Computed values

AlCu<sub>4</sub>Co<sub>3</sub> (P3m1, #156)
functional: EAM (force field)
remark: without LO-TO splitting
highest zone-center phonon frequency: 303 cm⁻¹

TaCrSe<sub>4</sub> (Cmmm, #65)
functional: DFT-PBEsol
remark: doubtful: it includes the strain energy of another functional's geometry
formation energy: -0.47 eV per atom

CuNa<sub>2</sub>O<sub>2</sub> (Immm, #71)
functional: optB88-vdW
calculated band gap: 0.00 eV

SnHfMg<sub>2</sub>O<sub>6</sub> (I4/m, #87)
functional: DFT-PBE
formation energy: -2.32 eV per atom

TaAlBa<sub>2</sub>O<sub>6</sub> (P4/mmm, #123), +2% biaxial strain in the (100) plane
functional: DFT (LDA)
calculated smallest direct gap: 1.256 eV

In<sub>3</sub>Au<sub>2</sub>Ag (P3m1, #156)
functional: PET-OMat-S (machine-learned potential)
remark: doubtful: it relaxed to a cell whose proportions differ from the given one's by over 8%
elastic constant C11: 36.65 GPa
elastic constant C12: 36.19 GPa
elastic constant C13: 54.02 GPa
elastic constant C33: 100.8 GPa
elastic constant C44: -13.69 GPa

NbSnS4, sheet
functional: DFT-PBE
density of states within about 0.2 eV of the Fermi level: 0.456 states/eV per atom

TiMo (Cmmm), +1% uniaxial strain along [010], other dimensions held
functional: EAM (force field)
remark: doubtful: it relaxed to a cell whose proportions differ from the given one's by over 8%
energy relative to the unstrained cell: 1.434 meV/atom
uniaxial stress, positive in tension: 2.750 GPa

ScIn<sub>3</sub>O<sub>6</sub> (R3, #146), -2.25% biaxial strain in the (0001) plane, other dimensions held
functional: DFT-PBE
energy relative to the unstrained cell: 17.45 meV/atom
mean in-plane stress, positive in tension: -9.884 GPa

ZnMg<sub>2</sub>CdS<sub>3</sub>Se (Cm, #8), +1.2% biaxial strain in the (001) plane
functional: DFT (r2SCAN)
mean electron effective mass: 0.22 electron masses

NbZrSi<sub>2</sub> (Pmmm, #47)
functional: DFT (LDA)
remark: doubtful: it includes the strain energy of another functional's geometry
formation energy: -0.49 eV per atom

BiSbSe<sub>3</sub> (R3m, #160)
functional: PBE+D3(BJ)
lattice constant a: 4.085 Å
lattice constant c: 28.24 Å
density: 6.928 g/cm³
mean distance to the nearest neighbour: 2.865 Å
shortest distance from Bi to its first shell of neighbours: 2.857 Å
longest distance from Bi to its first shell of neighbours: 3.057 Å